Simulation summary

Calculations on the (010) surface of RbTlAu2I4 (I222) (8.5 Å film) with SCAN+rVV10 yield a CBM depth below vacuum of 3.15 eV. Calculations on Eu4Zn7CuGa8 (I-42m) with DFT (PBEsol) (remark: not the ground state; doubtful: the k-mesh, or the interpolation on it, may be too coarse) yield an a of 5.902 Å and a length of lattice vector c of 21.14 Å. With DFT-LDA, we obtain for Sb substituting for S in Hg4SSe3 (P3m1) (1 in 4) (remark: doubtful: it includes the strain energy of another functional's geometry) a ΔE_sub of 1.60 eV. Calculations on BiGaO3 (P2_1/c) with HSE06 hybrid DFT yield a smallest interatomic separation of 1.875 Å. Calculations on Ti4Zn2Al3Ga3 (Cm) with r2SCAN+D3(BJ)-ATM (remark: doubtful: it includes the strain energy of another functional's geometry) yield a formation energy per atom of -0.47 eV/atom. With HSE06 hybrid DFT, we obtain for the (100) surface of Zr2Ta3Ge4 (P21/c) (13.0 Å film) a vacuum work function of 4.58 eV. With HISS, we obtain for a Pb_Si center (4-fold site) in La2Cu4ZnSi3 (C222) (1 in 9) an electronic density of states near the Fermi level (within about 0.4 eV) of 0.318 states/eV per atom. With PET-OMat-S (machine-learned potential), we obtain for P substituting for As (site 2 of 2) in La6GeAs3S2 (P-1) (1 in 9) a ΔE_sub of -0.09 eV. Calculations on F substituting for O (next to 1 Fe and 1 Mn) in Sr3MnFeO7 (I4mm) (1 in 28) with vdW-DF-cx (remark: doubtful: it includes the strain energy of another functional's geometry) yield a ΔE_sub of -1.62 eV. With HSE06 hybrid DFT, we obtain for a Ta_V center in tetragonal VIr (1 in 16) a ΔE_sub of -0.53 eV. With r2SCAN+rVV10, we obtain for a Vac_Pb⁰ center (site 1 of 3) in Pb3Sn3Se2Te4 (Cm) (36-atom cell, from the pure elements) (remark: doubtful) a formation energy of 1.19 eV. Calculations on a Vac_S⁰ center (site 2 of 2) in Sn3PS4F3 (R3) (33-atom cell, from the pure elements) with HSE06 hybrid DFT (remark: doubtful: it includes the strain energy of another functional's geometry) yield a formation energy of 0.76 eV. With HSE06 hybrid DFT, we obtain for ZrFe2Zn20 (Fd-3m) an electronic density of states near the Fermi level (within about 0.4 eV) of 0.251 states/eV per atom. With PBE0, we obtain for a Vac_Al⁰ center (site 1 of 3) in ScAlN2 (P4mm) (48-atom cell) (remark: doubtful: the moment doesn't fit the electron count, so bands are partly filled on this k-mesh) a computed largest spacing between adjacent energy levels near the Fermi level of 0.963 eV, a computed HOMO-LUMO gap of 0.000 eV, a M_tot per cell of 0.750 μB and a largest on-site spin moment of 0.162 μB. Calculations on the (110) surface of manganese mononitride (I4/m) (15.8 Å film) with OFR2 (remark: doubtful: it includes the strain energy of another functional's geometry) yield a surface energy per unit area of 0.98 J/m2. With r2SCAN+D3(BJ), we obtain for an I_S center (site 2 of 2) in a sheet of W3MoS4Te4 (1 in 12) a M_tot per cell of 1 μB and a largest on-site spin moment of 0.269 μB. Calculations on the (110) surface of CaLa5 (P4/mmm) (7.7 Å film) with DFT (PBEsol) yield a vacuum work function of 2.94 eV. Calculations on the (11-20) surface of Ru2RhCoAl4 (R3m) (8.3 Å film) with DFT-LDA (remark: doubtful: it includes the strain energy of another functional's geometry) yield a surface energy per unit area of 2.64 J/m2. Calculations on the (101) surface of HfV2Ga4 (I4/mmm) (12.0 Å film) with vdW-DF3-opt1 yield an electronic density of states near the Fermi level (within about 0.2 eV) of 0.671 states/eV per atom. Calculations on the (110) surface of ScNbCo2 (P4/mmm) (8.6 Å film) with DFT-LDA yield a vacuum work function of 3.64 eV. With TM, we obtain for CaAu2GeS2Se2 (C2) a computed electronic band gap of 1.43 eV. With DFT (PBEsol), we obtain for TaVB3 (Cmcm) a volume of 9.0 Å³/atom. Calculations on a Bi_W center in strontium tungstate (C2/c) (1 in 4) with optB88-vdW yield a computed largest spacing between adjacent energy levels near the Fermi level of 2.174 eV and a computed HOMO-LUMO gap of 0.000 eV. With MGGAC, we obtain for the (101) surface of Ti3Ir2Pd (P4/mmm) (11.1 Å film) an electronic density of states near the Fermi level (within about 0.2 eV) of 0.788 states/eV per atom. With r2SCAN meta-GGA, we obtain for Hf4Ta2Al3C3 (C2/c) an electronic density of states near the Fermi level (within about 0.4 eV) of 0.312 states/eV per atom. With MS-PBEl, we obtain for a neutral O vacancy in CrSnO2 (R-3m) (28-atom cell) an electronic density of states near the Fermi level (within about 0.4 eV) of 0.150 states/eV per atom, a spin polarisation near the Fermi level of 3.30 %, a M_tot per cell of 20.57 μB and a largest on-site spin moment of 2.894 μB. Calculations on Zn substituting for Al in AlN (F-43m) (1 in 27) with GAM yield a ΔE_sub of 3.47 eV. Calculations on TiSn4Se10 (C2/m) with HSE06+D3 yield a computed electronic band gap of 0.79 eV. Calculations on a neutral Y-on-Sc antisite in Y3Sc2Al3O12 (Ia-3d) (80-atom cell, from the pure elements) with PET-OMat-S (machine-learned potential) yield a formation energy of 0.48 eV. Calculations on a P_Se center in parkerite-type Rh3Bi2Se2 (25% P) with HSE06 hybrid DFT (remark: doubtful: this method may have relaxed the cell to another structure than the given one) yield an electronic density of states near the Fermi level (within about 0.4 eV) of 0.340 states/eV per atom. With PET-OMat-S (machine-learned potential), we obtain for LaNi2Zn5 (Immm) a lowest Γ-point phonon frequency excluding acoustic modes (imaginary reported as negative) of 61.27 cm⁻¹. With r2SCAN+D3(BJ), we obtain for Nb6SnWS16 (Pm) (remark: doubtful: it includes the strain energy of another functional's geometry) a ΔH_mix relative to Nb3WS8 (R3m) and Nb3SnS8 (R3m) of 40.98 meV atom⁻¹.